First-principles data

3C-SiC in F-43m, Nb on Si's site, charge +1, no free-carrier scattering, 1e20 defects/cm³
functional: PBEsol (partly with r2SCAN force constants) + T-matrix and Boltzmann transport
remark: the same calculation in r2SCAN missed its lab check on dopants that give free carriers; the defect's scattering is probably a little low; may not be converged in the phonon mesh; from a small supercell, whose images affect the defect strongly
relative lowering of the 300 K lattice thermal conductivity: 60 %
300 K thermal resistivity rise due to defects: 3.1 m K/kW

wurtzite AlN in P63mc, Sb at the Al position, q = -2, defect density 1×10²⁰ cm⁻³, without phonon-carrier scattering, orientational average
functional: HSE06 (partly with r2SCAN force constants) + T-matrix and Boltzmann transport
remark: the same calculation in r2SCAN missed its lab check on dopants that give free carriers; the defect's scattering is probably a little low; from a small supercell, whose images affect the defect strongly
relative lowering of the 300 K lattice thermal conductivity: 76 %
300 K thermal resistivity rise due to defects: 9.4 m K/kW

zincblende InP, vanadium at the In position, charge state 0, 2 unpaired spins, defect concentration 1e20 cm⁻³
functional: HSE06 (partly with r2SCAN force constants) + T-matrix and Boltzmann transport
remark: the same calculation in r2SCAN missed its lab check; leaves out scattering by the defect's spin or reorientation
relative lowering of the 300 K lattice thermal conductivity: 48 %
300 K thermal resistivity rise due to defects: 13 m K/kW

zinc-blende GaAs in F-43m, Sn on Ga's site, charge +1, no free-carrier scattering, 1e20 defects/cm³
functional: HSE06 (partly with r2SCAN force constants) + T-matrix and Boltzmann transport
remark: the same calculation in r2SCAN missed its lab check on dopants that give free carriers; the defect's scattering is probably a little low
relative lowering of the 300 K lattice thermal conductivity: 19 %
300 K thermal resistivity rise due to defects: 5.2 m K/kW

c-Si, vanadium interstitial, charge state +2, 3 unpaired electrons, free-carrier scattering neglected, defect concentration 1 × 10²⁰ cm⁻³
functional: HSE06 (partly with r2SCAN force constants) + T-matrix and Boltzmann transport
remark: the same calculation in r2SCAN missed its lab check on dopants that give free carriers; leaves out scattering by the defect's spin or reorientation
relative lowering of the 300 K lattice thermal conductivity: 42 %
300 K thermal resistivity rise due to defects: 4.1 m K/kW

rocksalt MgO, Pt at the Mg position, charge state 0, 2 unpaired spins, defect concentration 1e20 cm⁻³
functional: r2SCAN + T-matrix and Boltzmann transport
remark: this method missed its lab check; leaves out scattering by the defect's spin or reorientation
relative lowering of the 300 K lattice thermal conductivity: 31 %
300 K thermal resistivity rise due to defects: 8.2 m K/kW

zincblende AlAs, Mg interstitial, 1E20 defects/cc, defect charge +2, free-carrier scattering off
functional: r2SCAN + T-matrix and Boltzmann transport
remark: this method missed its lab check on dopants that give free carriers; the defect's scattering is probably a little low
relative lowering of the 300 K lattice thermal conductivity: 48 %
300 K thermal resistivity rise due to defects: 9.2 m K/kW

C in Fd-3m, Rh substitutional, 1E20 defects/cc, defect charge +1, free-carrier scattering off
functional: r2SCAN + T-matrix and Boltzmann transport
remark: this method missed its lab check on dopants that give free carriers
relative lowering of the 300 K lattice thermal conductivity: 77 %
300 K thermal resistivity rise due to defects: 1.4 m K/kW

wurtzite GaN in P63mc, Pt at the Ga position, charge state 0, 3 unpaired spins, defect concentration 1e20 cm⁻³, isotropic average
functional: PBEsol (partly with r2SCAN force constants) + T-matrix and Boltzmann transport
remark: the same calculation in r2SCAN missed its lab check; leaves out scattering by the defect's spin or reorientation
relative lowering of the 300 K lattice thermal conductivity: 60 %
300 K thermal resistivity rise due to defects: 6.8 m K/kW

alpha-Ga2O3, Mo at the Ga position, q = +3, defect density 1×10²⁰ cm⁻³, without phonon-carrier scattering, orientational average
functional: r2SCAN + T-matrix and Boltzmann transport
remark: this method missed its lab check on dopants that give free carriers; the defect's scattering is probably a little low; the change in the bonds probably reaches beyond the atoms calculated
relative lowering of the 300 K lattice thermal conductivity: 18 %
300 K thermal resistivity rise due to defects: 13 m K/kW

cubic BAs in F-43m, F interstitial, 1E20 defects/cc, defect charge -1, free-carrier scattering off
functional: PBEsol (partly with r2SCAN force constants) + T-matrix and Boltzmann transport
remark: the same calculation in r2SCAN missed its lab check on dopants that give free carriers
relative lowering of the 300 K lattice thermal conductivity: 79 %
300 K thermal resistivity rise due to defects: 2.9 m K/kW

bixbyite In2O3, Pt at the In position, In(S6) site, q = +1, without phonon-carrier scattering, n_def = 1e20 cm⁻³
functional: HSE06 (partly with r2SCAN force constants) + T-matrix and Boltzmann transport
remark: the same calculation in r2SCAN missed its lab check on dopants that give free carriers; the defect's scattering is probably a little low
relative lowering of the 300 K lattice thermal conductivity: 5.4 %
300 K thermal resistivity rise due to defects: 4.4 m K/kW

GaInZnO4 in R3m, O vacancy, orientationally averaged, ordered configuration, Ga3Zn1-coordinated O site, defect charge +2, 1×10²⁰ defects per cm³, scattering by free carriers not included
functional: HSE06 (partly with r2SCAN force constants) + T-matrix and Boltzmann transport
remark: the same calculation in r2SCAN missed its lab check on dopants that give free carriers; the defect's scattering is probably a little low; the change in the bonds probably reaches beyond the atoms calculated; the real, disordered material conducts heat much less well; probably a little high, from the phonon mesh; a lower structure may have been missed; this charge state may not be the stable one
relative lowering of the 300 K lattice thermal conductivity: 19 %
300 K thermal resistivity rise due to defects: 9.5 m K/kW

BN in F-43m, As interstitial, 1E20 defects/cc, defect charge -1, free-carrier scattering off
functional: HSE06 (partly with r2SCAN force constants) + T-matrix and Boltzmann transport
remark: the same calculation in r2SCAN missed its lab check on dopants that give free carriers; the defect's scattering is probably a little low; from a small supercell, whose images affect the defect strongly
relative lowering of the 300 K lattice thermal conductivity: 70 %
300 K thermal resistivity rise due to defects: 2.6 m K/kW

cubic BP, O interstitial, N_defect = 1E+20 cm-3, zero defect charge
functional: r2SCAN + T-matrix and Boltzmann transport
remark: this method missed its lab check; rough, as an atom is too loosely held to be harmonic
relative lowering of the 300 K lattice thermal conductivity: 49 %
300 K thermal resistivity rise due to defects: 2.1 m K/kW

monoclinic ZrO2 in P21/c, vacancy on Zr's site, charge -4, no free-carrier scattering, 1e20 defects/cm³, averaged over directions
functional: PBEsol (partly with r2SCAN force constants) + T-matrix and Boltzmann transport
remark: the same calculation in r2SCAN missed its lab check on dopants that give free carriers; the defect's scattering is probably a little low; the change in the bonds probably reaches beyond the atoms calculated; the host's anharmonic force constants fit less well than usual; a lower structure may have been missed; this charge state may not be the stable one
relative lowering of the 300 K lattice thermal conductivity: 35 %
300 K thermal resistivity rise due to defects: 49 m K/kW

β-Si3N4 in P63/m, Ti at the Si position, charge state 0, defect concentration 1×10²⁰ cm⁻³, orientational average
functional: HSE06 (partly with r2SCAN force constants) + T-matrix and Boltzmann transport
remark: the same calculation in r2SCAN missed its lab check; this method makes the pure crystal's conductivity far too high; a defect's relative effect may be much too large
relative lowering of the 300 K lattice thermal conductivity: 47 %

zinc-blende GaP in F-43m, C on Ga's site, charge +1, no free-carrier scattering, 1e20 defects/cm³
functional: HSE06 (partly with r2SCAN force constants) + T-matrix and Boltzmann transport
remark: the same calculation in r2SCAN missed its lab check on dopants that give free carriers; the defect's scattering is probably a little low
relative lowering of the 300 K lattice thermal conductivity: 47 %
300 K thermal resistivity rise due to defects: 7.7 m K/kW

B4 ZnO, P at the O position, charge state 0, 1 unpaired electron, defect density 1e20 cm⁻³, isotropic average
functional: PBEsol (partly with r2SCAN force constants) + T-matrix and Boltzmann transport
remark: the same calculation in r2SCAN missed its lab check; leaves out scattering by the defect's spin or reorientation; the change in the bonds probably reaches beyond the atoms calculated; sensitive to a small gap between the defect's levels
relative lowering of the 300 K lattice thermal conductivity: 40 %
300 K thermal resistivity rise due to defects: 14 m K/kW

B3 AlP, H at the P position, q = +2, H relaxed off-site, no electron–phonon scattering, defect density 1e20 cm⁻³
functional: r2SCAN + T-matrix and Boltzmann transport
remark: this method missed its lab check on dopants that give free carriers; the defect's scattering is probably a little low
relative lowering of the 300 K lattice thermal conductivity: 61 %
300 K thermal resistivity rise due to defects: 15 m K/kW

zincblende GeSi, Cu interstitial, ordered model, q = +1, n_def = 1×10²⁰ cm⁻³, without phonon-carrier scattering
functional: PBEsol (partly with r2SCAN force constants) + T-matrix and Boltzmann transport
remark: the same calculation in r2SCAN missed its lab check on dopants that give free carriers; the real, disordered material conducts heat much less well
relative lowering of the 300 K lattice thermal conductivity: 61 %
300 K thermal resistivity rise due to defects: 14 m K/kW

wurtzite BeO, P at the O position, q = -1, defect density 1×10²⁰ cm⁻³, without phonon-carrier scattering, orientational average
functional: r2SCAN + T-matrix and Boltzmann transport
remark: this method missed its lab check on dopants that give free carriers; the defect's scattering is probably a little low; the change in the bonds probably reaches beyond the atoms calculated
relative lowering of the 300 K lattice thermal conductivity: 50 %
300 K thermal resistivity rise due to defects: 2.9 m K/kW

diamond-cubic Ge in Fd-3m, Si substitutional, N_defect = 1E+20 cm-3, zero defect charge
functional: r2SCAN + T-matrix and Boltzmann transport
remark: this method missed its lab check
relative lowering of the 300 K lattice thermal conductivity: 12 %
300 K thermal resistivity rise due to defects: 2.2 m K/kW

B3 AlSb, Ga at the Al position, N_defect = 1E+20 cm-3, zero defect charge
functional: r2SCAN + T-matrix and Boltzmann transport
remark: this method missed its lab check
relative lowering of the 300 K lattice thermal conductivity: 28 %
300 K thermal resistivity rise due to defects: 6.1 m K/kW

alpha-Al2O3 in R-3c, As at the Al position, q = -2, As relaxed off-site, no electron–phonon scattering, defect density 1e20 cm⁻³, isotropic average
functional: r2SCAN + T-matrix and Boltzmann transport
remark: this method missed its lab check on dopants that give free carriers; the defect's scattering is probably a little low
relative lowering of the 300 K lattice thermal conductivity: 35 %
300 K thermal resistivity rise due to defects: 14 m K/kW